Q: What does transition-state theory on r2SCAN+rVV10 give for the reaction TiBr4 → TiBr3* + Br* at a full inhibitor layer of aniline (bound by aniline → C6H6N* + ½ H2; 4.5 per nm²), less one molecule per cell, on TiN (100), bare (10 Pa gas pressure, 1.78 nm² cell) (remark: not checked against measurements; from a constrained structure, not a true saddle; the top may be a constrained point on the way into the layer; with estimated vibrations)?
A: The log10 of the first-order pre-exponential factor for reaction of the adsorbed species in s⁻¹ at 400 °C is 12.4 and the log10 of the first-order rate constant for reaction of the adsorbed species, in s⁻¹, at 400 °C is 9.0.

Q: What does transition-state theory on rev-vdW-DF2//r2SCAN+rVV10 give for bis(N,N'-diisopropylacetamidinato)cobalt adsorbed on a full inhibitor layer of (dimethylamino)trimethylsilane (bound by SiMe3(NMe2) + H* → SiC3H9* + C2H7N; 2.8 per nm²), less one molecule per cell, on a-SiO2 with a surface OH coverage of 4.1 per nm² (surface cell area 1.45 nm²) (remark: not checked against measurements; one patch of a glass that a learned potential made; the slab has a lower form; with estimated vibrations)?
A: The log10 of the rate coefficient for molecular desorption in s⁻¹ at 150 °C is 12.3.

Q: What does r2SCAN+rVV10 give for tris(dimethylamino)silane adsorbed on a full inhibitor layer of aniline (bound by aniline → C6H6N* + ½ H2; 2.7 per nm²) on pristine W(110) (surface cell area 1.48 nm²) (remark: not checked against measurements)?
A: The adsorption energy of the intact molecule, negative when bound is -0.84 eV.

Q: What does transition-state theory on rev-vdW-DF2//r2SCAN+rVV10 give for H2O adsorbed on a full inhibitor layer of CF3COOH (bound by CF3COOH → C2O2F3* + ½ H2; 6.3 per nm²) on pristine Ru(0001) (10 Pa gas pressure, 1.57 nm² cell) (remark: r2SCAN+rVV10 missed its lab check on layers' densities and losses)?
A: The log10(equilibrium coverage) of the molecularly adsorbed species at 250 °C, as a fraction of sites and with reactions neglected is -3.3.